| Crystal | Case | Theory | SiCl height at 9.72 fs relative to its initial position [Å] | SiCl height at 20.2 fs relative to its initial position [Å] | SiCl height at 33.85 fs relative to its initial position [Å] | SiCl height at 50.62 fs relative to its initial position [Å] | SiCl height at 69.29 fs relative to its initial position [Å] | SiCl height at 91.63 fs relative to its initial position [Å] |
|---|---|---|---|---|---|---|---|---|
| bare p(2×2) buckled-dimer (100) surface of silicon modified by adding 6.8 chlorine atoms per square nanometer | recoil ejection of SiCl from the surface, SiCl with 3 Si-Si bonds to the surface given 9.526 eV of translational energy straight out along the normal, its Si starting 1.94 Å under the highest atom, single run in a 1.18 nm² cell at 0 K | r²SCAN molecular dynamics | 0.51 | 1.01 | 1.55 | 2.07 | 2.55 | 3.03 |